Computed values

Crystal & Space group & System & Functional & Remark & Result \\
\hline
B2 RuAl & Pm-3m & Ni on Ru's site & r2SCAN meta-GGA & not checked against measurements & V_rel -2.7 Å³; rate of change of formation energy with (001) in-plane biaxial tensile strain 40 meV/%; strain coefficient of the formation energy for uniaxial stress along [100], tension positive 14 meV/% \\
RuTi intermetallic & Pm-3m, No. 221 & H bound to the Ru vacancy, H with 1 Ru and 4 Ti neighbors & r2SCAN meta-GGA & rough, from a coarse k-mesh & V_rel -1.6 Å³ \\
Si-I & - & Zn_Si–Li_i, most stable configuration of each charge state & HSE06 hybrid DFT & - & relaxation volume at charge -1, Fermi level at the top of the valence band 7.5 Å³; relaxation volume at charge -1, Fermi level at the bottom of the conduction band 10.3 Å³; biaxial strain coefficient of the formation energy ((001) plane, tensile strain positive) in charge state -1, Fermi energy at the valence-band maximum -57 meV/%; strain derivative of the defect formation energy for uniaxial stress along [110] (tensile strain positive), charge state -1, EF at the VBM, minimum over defect orientations -33 meV/%; maximum strain derivative of the defect formation energy over orientations, uniaxial tension along [110], charge state -1, Fermi level at the VBM -21 meV/% \\
zinc-blende Si0.5Ge0.5 & F-43m, No. 216 & V_Ge–V_Si, chemically ordered alloy, most stable configuration at every charge state & r2SCAN meta-GGA & the spin is unsure; not checked against measurements & relaxation volume at charge -2, Fermi level at the top of the valence band -27.0 Å³; relaxation volume at charge -2, Fermi level at the bottom of the conduction band -21.4 Å³; biaxial strain coefficient of the formation energy ((001) plane, tensile strain positive) in charge state -2, Fermi energy at the valence-band maximum 185 meV/%; strain derivative of the defect formation energy for uniaxial stress along [110] (tensile strain positive), charge state -2, EF at the VBM, minimum over defect orientations 68 meV/%; maximum strain derivative of the defect formation energy over orientations, uniaxial tension along [110], charge state -2, Fermi level at the VBM 111 meV/% \\
sapphire (Al2O3) & - & F_O–Mg_Al, most stable configuration of each charge state & HSE06 hybrid DFT & not checked against measurements & Ω_rel at q = 0 4.9 Å³; dE_f/dε for biaxial strain in the (001) plane, tension positive, q = 0 -125 meV/%; dE_f/dε for uniaxial stress ∥ [100] (ε > 0 in tension, q = 0, min. over orientations) -67 meV/%; strain derivative of the defect formation energy for uniaxial stress along [100] (tensile strain positive), charge state 0, maximum over defect orientations -20 meV/% \\
3C-SiC & - & Na_i, most stable configuration on the diffusion path & DFT (PBEsol) & not checked against measurements & relaxation volume at charge +1, Fermi level at the top of the valence band 14.5 Å³; relaxation volume at charge +1, Fermi level at the bottom of the conduction band 13.9 Å³ \\
wurtzite AlN & P63mc, No. 186 & Li_Al–V_N, most stable configuration of each charge state & HSE06 hybrid DFT & not checked against measurements & relaxation volume at charge -1, Fermi level at the top of the valence band 0.6 Å³; relaxation volume at charge -1, Fermi level at the bottom of the conduction band -6.4 Å³; biaxial strain coefficient of the formation energy ((001) plane, tensile strain positive) in charge state -1, Fermi energy at the valence-band maximum -143 meV/%; strain derivative of the defect formation energy for uniaxial stress along [100] (tensile strain positive), charge state -1, EF at the VBM, minimum over defect orientations -59 meV/%; maximum strain derivative of the defect formation energy over orientations, uniaxial tension along [100], charge state -1, Fermi level at the VBM -34 meV/% \\
Ru & P63/mmc, No. 194 & migration of the hydrogen interstitial, highest-lying saddle-point configuration for hydrogen migration in the [001] direction, 3-fold coordinated by ruthenium & r2SCAN meta-GGA & rough, from a coarse k-mesh & V_rel 3.2 Å³ \\
InP (indium phosphide) & F-43m, No. 216 & Fe_In at the (111) intrinsic stacking fault, defect charge of 0 & r2SCAN (VASP) & - & relaxation volume far from the fault -15.0 Å³ \\
Al2La & Fd-3m & Cl on La's site & r2SCAN meta-GGA & - & relaxation volume in a 192-site supercell 5.1 Å³; shortest defect–La distance 3.05 Å; Bader charge of the Cl defect atom -0.85 e \\
θ-TaN & - & B_N & DFT (PBEsol) & not checked against measurements & V_rel 3.3 Å³; rate of change of formation energy with (001) in-plane biaxial tensile strain -151 meV/%; strain coefficient of the formation energy for uniaxial stress along [100], tension positive -53 meV/% \\
Si2N2O & Cmc21, No. 36 & N_O, most stable configuration of each charge state & r2SCAN meta-GGA & not checked against measurements & Ω_rel at q = 0 3.3 Å³ \\
Al3Ti intermetallic & I4/mmm, No. 139 & H_i, D0_22 structure & r2SCAN meta-GGA & - & relaxation volume in a 256-site supercell 1.7 Å³; shortest defect–Ti distance 1.79 Å; Bader charge of the H defect atom -1.29 e \\
fcc Rh & - & Cu_Rh–V_Rh, most stable configuration on the diffusion path & RPBE & a rival form or path lies close; the same calculation in PBEsol missed its lab check & V_rel -5.8 Å³ \\
TiSi2 & Cmcm & Ge on Si's site, the 4c Si site whose nearest neighbor is Si at 2.38 Å & r2SCAN meta-GGA & - & relaxation volume in a 216-site supercell 2.6 Å³; shortest defect–Si distance 2.44 Å; Bader charge of the Ge defect atom -0.85 e \\
rock-salt ZrN & Fm-3m, No. 225 & B_i, most stable configuration on the diffusion path & r2SCAN meta-GGA & a rival form or path lies close; not checked against measurements & V_rel 13.6 Å³ \\
InGaZnO4 (indium gallium zinc oxide) & P2/m, No. 10 & W_In–O_i, ordered cation distribution, stable (not metastable) configuration for each charge state & r2SCAN meta-GGA & not checked against measurements & relaxation volume at charge +1, Fermi level at the top of the valence band 8.2 Å³; relaxation volume at charge +1, Fermi level at the bottom of the conduction band 11.4 Å³; biaxial strain coefficient of the formation energy ((001) plane, tensile strain positive) in charge state +1, Fermi energy at the valence-band maximum 47 meV/%; rate of change of formation energy with axial tensile strain, stress applied along [100] only, charge +1, electron chemical potential at the valence band maximum -55 meV/% \\
bixbyite In2O3 & Ia-3, No. 206 & Ru_In, most stable configuration of each charge state & HSE06 hybrid DFT & not checked against measurements & relaxation volume at charge +2, Fermi level at the top of the valence band -4.4 Å³; relaxation volume at charge +2, Fermi level at the bottom of the conduction band 7.5 Å³ \\
Au & Fm-3m, No. 225 & Cl_i & r2SCAN meta-GGA & - & relaxation volume in a 216-site supercell 36.5 Å³; shortest defect–Au distance 2.40 Å; Bader charge of the Cl defect atom -0.37 e \\
zinc-blende GaAs & F-43m, No. 216 & F_i, most stable configuration on the diffusion path & HSE06 hybrid DFT & the same calculation in r2SCAN missed its lab check & relaxation volume at charge -1, Fermi level at the top of the valence band 5.3 Å³; relaxation volume at charge -1, Fermi level at the bottom of the conduction band -13.6 Å³ \\
ZrSiO4 & I41/amd, No. 141 & Cu_i, most stable configuration on the diffusion path & r2SCAN meta-GGA & not checked against measurements & relaxation volume at charge +1, Fermi level at the top of the valence band 7.8 Å³; relaxation volume at charge +1, Fermi level at the bottom of the conduction band 12.3 Å³ \\
α-quartz SiO2 & P3221, No. 154 & Ga_Si, most stable configuration of each charge state & HSEsol & not checked against measurements & relaxation volume at charge -1, Fermi level at the top of the valence band 9.9 Å³; relaxation volume at charge -1, Fermi level at the bottom of the conduction band -6.8 Å³; biaxial strain coefficient of the formation energy ((001) plane, tensile strain positive) in charge state -1, Fermi energy at the valence-band maximum -42 meV/%; strain derivative of the defect formation energy for uniaxial stress along [100] (tensile strain positive), charge state -1, EF at the VBM, minimum over defect orientations -27 meV/%; maximum strain derivative of the defect formation energy over orientations, uniaxial tension along [100], charge state -1, Fermi level at the VBM -3 meV/% \\
β-Si3N4 & P63/m & B on Si's site next to a vacancy of N, in its lowest form at each charge & DD-r2SCAN & not checked against measurements & relaxation volume at charge +2, Fermi level at the top of the valence band -0.1 Å³; relaxation volume at charge +2, Fermi level at the bottom of the conduction band 4.4 Å³; biaxial strain coefficient of the formation energy ((001) plane, tensile strain positive) in charge state +2, Fermi energy at the valence-band maximum -200 meV/%; strain derivative of the defect formation energy for uniaxial stress along [100] (tensile strain positive), charge state +2, EF at the VBM, minimum over defect orientations -94 meV/%; maximum strain derivative of the defect formation energy over orientations, uniaxial tension along [100], charge state +2, Fermi level at the VBM -5 meV/% \\
3C-GaP & - & B_i, most stable configuration on the diffusion path & r2SCAN meta-GGA & not checked against measurements & relaxation volume at charge +1, Fermi level at the top of the valence band 16.4 Å³; relaxation volume at charge +1, Fermi level at the bottom of the conduction band 13.4 Å³ \\
wurtzite ZnO & - & Hf_i, most stable configuration on the diffusion path & DFT (PBEsol) & not checked against measurements & relaxation volume at charge +4, Fermi level at the top of the valence band 31.4 Å³; relaxation volume at charge +4, Fermi level at the bottom of the conduction band 37.7 Å³ \\
C & Fd-3m & Si on C's site next to a vacancy of C, in the lowest form on its migration path & DFT (PBEsol) & the same calculation in r2SCAN missed its lab check & relaxation volume at charge -2, Fermi level at the top of the valence band 3.0 Å³; relaxation volume at charge -2, Fermi level at the bottom of the conduction band 1.4 Å³ \\
rock-salt MgO & - & B_Mg–F_O, most stable configuration of each charge state & HSE06 hybrid DFT & not checked against measurements & relaxation volume at charge +2, Fermi level at the top of the valence band 5.5 Å³; relaxation volume at charge +2, Fermi level at the bottom of the conduction band 26.2 Å³; lowest (most negative or least positive) strain derivative of the formation energy among defect orientations, (001) biaxial tension, charge state +2, Fermi level at the valence band maximum -104 meV/%; maximum dE_f/dε over defect orientations for biaxial tensile strain in the (001) plane, q = +2, EF at the VBM -65 meV/%; strain derivative of the defect formation energy for uniaxial stress along [110] (tensile strain positive), charge state +2, EF at the VBM, minimum over defect orientations -71 meV/%; maximum strain derivative of the defect formation energy over orientations, uniaxial tension along [110], charge state +2, Fermi level at the VBM -9 meV/% \\
beta-Ga2O3 & - & Pt_Ga, most stable configuration of each charge state & HSE06 hybrid DFT & not checked against measurements & relaxation volume at charge -1, Fermi level at the top of the valence band 9.3 Å³; relaxation volume at charge -1, Fermi level at the bottom of the conduction band 1.9 Å³; biaxial strain coefficient of the formation energy ((001) plane, tensile strain positive) in charge state -1, Fermi energy at the valence-band maximum -166 meV/%; rate of change of formation energy with axial tensile strain, stress applied along [100] only, charge -1, electron chemical potential at the valence band maximum 6 meV/% \\
Ag & Fm-3m, No. 225 & Ru_Ag & r2SCAN meta-GGA & it's magnetic in only some functionals & relaxation volume in a 216-site supercell -2.6 Å³; shortest defect–Ag distance 2.88 Å; Bader charge of the Ru defect atom 0.04 e; m_loc(Ru defect), sign relative to the total moment of the cell 1.62 μ_B \\
baddeleyite-type HfO2 & - & Co_Hf, most stable configuration of each charge state & r2SCAN meta-GGA & not checked against measurements & relaxation volume at charge -1, Fermi level at the top of the valence band -1.4 Å³; relaxation volume at charge -1, Fermi level at the bottom of the conduction band -2.3 Å³ \\
AuAl & P21/m & Al on Au's site paired with interstitial Au, lowest such form found, cell with β = 92° & r2SCAN meta-GGA & - & relaxation volume in a 96-site supercell 22.1 Å³; Bader charge of the Al antisite atom 1.65 e; Bader net charge of the gold interstitial -1.97 e \\
hexagonal La2O3 & - & N_O–H_i, most stable configuration of each charge state & HSE06 hybrid DFT & not checked against measurements & Ω_rel at q = 0 5.7 Å³; dE_f/dε for biaxial strain in the (001) plane, tension positive, q = 0 -64 meV/%; strain derivative of the defect formation energy under uniaxial tension along [100], charge state 0 -11 meV/% \\